| Formula | Symmetry | System | Functional | Remark | Result |
|---|---|---|---|---|---|
| BaLaSi2 | P21/m, No. 11 | - | DFT (r2SCAN) | - | length of lattice vector a 4.666 Å; unit cell dimension b 6.755 Å; c lattice constant 7.782 Å |
| TiVAs | P4/nmm | (101) surface, 9.5 Å film | hybrid DFT (HSE06) | - | workfunction 2.79 eV |
| CuAg3O4 | Fmmm, No. 69 | - | SevenNet-0 (machine-learned potential) | - | VRH shear modulus G 12.68 GPa; Young's modulus (Voigt–Reuss–Hill average) 36.45 GPa; ω_max(Γ) of the simulation cell 479.8 cm^-1; AgO–CuO mixing energy (P42/mmc endmembers as reference) -13.40 meV/atom; polycrystalline Poisson's ratio ν (Hill average) 0.438; longitudinal wave speed cL in a polycrystal 4.171 km/s |
| Hf6In2N | P-3m1, No. 164 | (0001)-oriented surface, 20.4 Å film | PET-OMAD-S (machine-learned potential) | - | surface energy per unit area 1.73 J m-2 |
| BeZn3S2Se2 | R3m, No. 160 | - | DFT (r2SCAN) | - | effective mass of electrons 0.19 mₑ |
| La4PdNi | P4/mcc | (101) surface, 4.7 Å film | HSE03 | doubtful: it includes the strain energy of another functional's geometry | surface energy per unit area 0.70 J m-2 |
| Ta2TiSiC4 | P3m1 | W substituting for Ta (site 1 of 2), 1 in 8 | r2SCAN+SOC | - | density of electronic states g(E) within roughly 0.4 eV on either side of the Fermi level 0.392 states/eV per atom |
| Cd3ZnS3Se | Cm | (010) surface, 8.1 Å film | DFT-PBEsol | - | ionization potential (IP) 6.05 eV |
| AsOF | Cc | - | MN12-SX | - | calculated largest Eg near the Fermi energy 5.577 eV; calculated occupied-unoccupied gap 5.577 eV |
| La2Pd6Zn | P-3m1, No. 164 | - | PET-OMAD-S (machine-learned potential) | - | bulk modulus K 106 GPa |
| GaAlSSe2 | Cc, No. 9 | (010)-oriented surface, 17.2 Å film | DFT-PBEsol | - | electron affinity 3.98 eV |
| Y5AgIn4 | P4/mmm, No. 123 | - | r2SCAN+D3(BJ)-ATM | - | density of electronic states g(E) within roughly 0.4 eV on either side of the Fermi level 0.619 states/eV per atom |
| Y3CuAg2 | P4/mmm, No. 123 | - | DFT (r2SCAN) | doubtful: the k-mesh, or the interpolation on it, may be too coarse | length of lattice vector a 3.556 Å; c lattice constant 10.82 Å |
| BaSr3Zr4O12 | Pm, No. 6 | V_Sr^{×} (site 1 of 3), 40-atom cell | DFT (LDA) | doubtful: the moment doesn't fit the electron count, so bands are partly filled on this k-mesh | cell spin magnetic moment 1.627 μB; maximum site-projected spin moment 0.163 μB |
| Ti3TaN | Pm-3m, No. 221 | - | hybrid DFT (HSE06) | - | density of electronic states g(E) within roughly 0.4 eV on either side of the Fermi level 0.421 states/eV per atom |
| BaIr2In5 | Immm, No. 71 | - | PET-MAD-S 1.6 (machine-learned potential) | without LO-TO splitting | ω_max(Γ) 238 cm^-1 |
| SrMo31 | Fm-3m, No. 225 | - | hybrid DFT (HSE06) | - | density of electronic states g(E) within roughly 0.4 eV on either side of the Fermi level 0.447 states/eV per atom |
| Pu2O2S | P-3m1, No. 164 | - | MS0 | - | maximum site-projected spin moment 5.002 μB |
| Cu3VS3Se | R3m, No. 160 | Sb_S, 1 in 12 | hybrid DFT (HSE06) | - | calculated largest Eg near the Fermi energy 1.387 eV; calculated occupied-unoccupied gap 0.000 eV |
| V3S4 | P63/m, No. 176 | F_S (6-fold site), 1 in 16 | rev-vdW-DF2 | - | density of electronic states g(E) within roughly 0.4 eV on either side of the Fermi level 0.583 states/eV per atom |
| Co2NiB | C2, No. 5 | Fe_Ni, 1 in 8 | DFT (r2SCAN) | doubtful | energy of substitution -0.08 eV |
| TiSb4 | Cmmm, No. 65 | - | DFT-PBEsol | - | mean atomic volume 25.9 Å³ per atom |
| V2Pd2C | R-3m, No. 166 | Vac_Pd^{×}, 35-atom cell | DFT (r2SCAN) | - | density of electronic states g(E) within roughly 0.4 eV on either side of the Fermi level 0.868 states/eV per atom |
| Sb4O5Cl2 | P21/c, No. 14 | Br_Cl, 1 in 8 | r2SCAN-L | doubtful: it includes the strain energy of another functional's geometry | energy of substitution 0.31 eV |